DFT results

When a Ga atom (bonded to 4 O at 1.83 to 1.93 Å) in amorphous InGaZnO4 with a low mass density of 4.75 g cm⁻³ (undefected host, quenched structure no. 3) is calculated with r2SCAN (remark: such values missed their lab check; a learned potential made the glass; the sign means little, as η is near 1), the ⁷¹Ga quadrupolar coupling constant C_Q is 22.7 MHz and the quadrupole asymmetry parameter η is 0.94.